Simulation summary

compound & system & functional & result \\
\hline
gas-phase protolysis TaCp(CO)4 + CH$_3$OH → Ta(CH$_3$O)(CO)$_4$ + CpH & - & ωB97X-D3(BJ) & length of the first reactant's tantalum–carbon bond undergoing reaction 2.39 Å; Mayer bond order (MBO) of the reactive Ta–C bond in the first reactant 1.89; Hirshfeld stockholder charge of the first reactant's tantalum atom 0.17 e; H–O interatomic distance for the bond undergoing reaction in the second reactant 0.96 Å; H–O Mayer bond order in the second reactant (reacting bond) 0.98 \\
ligand-exchange pathway from TaH$_2$(CH$_3$)Cl$_2$ + BH$_3$ to TaH$_3$Cl$_2$ + BH$_2$CH$_3$ in the gas phase & - & ωB97X-D3(BJ) & length of the first reactant's tantalum–carbon bond undergoing reaction 2.12 Å; Mayer bond order (MBO) of the reactive Ta–C bond in the first reactant 1.11; Hirshfeld stockholder charge of the first reactant's tantalum atom 0.59 e; B–H interatomic distance for the bond undergoing reaction in the second reactant 1.20 Å; B–H Mayer bond order in the second reactant (reacting bond) 0.98; Hirshfeld partial charge on the B atom of the second reactant 0.18 e \\
reactant complex of the gas-phase ligand exchange TaH3Cp2 + AlCl3 → TaH3CpCl + AlCpCl2 & multiplicity = 1 & ωB97X-D3(BJ) & Ta-C internuclear distance for the bond broken in going from reactants to products 2.38 Å; Mayer bond order of the Ta–C bond broken in the reaction 2.18; Al-Cl internuclear distance for the bond broken in going from reactants to products 2.13 Å; Mayer bond order of the Al–Cl bond broken in the reaction 1.05; d(Ta–Cl) for the bond formed by the reaction 3.90 Å; MBO(Ta–Cl) for the bond formed during the reaction 0.05 \\
gas-phase ligand exchange TaCp(CO)4 + AlH3 → TaH(CO)4 + AlH2Cp & - & ωB97X-D3(BJ) & length of the first reactant's tantalum–carbon bond undergoing reaction 2.39 Å; Mayer bond order (MBO) of the reactive Ta–C bond in the first reactant 1.89; Hirshfeld stockholder charge of the first reactant's tantalum atom 0.17 e; Al–H interatomic distance for the bond undergoing reaction in the second reactant 1.59 Å; Al–H Mayer bond order in the second reactant (reacting bond) 0.95; Hirshfeld partial charge on the Al atom of the second reactant 0.49 e \\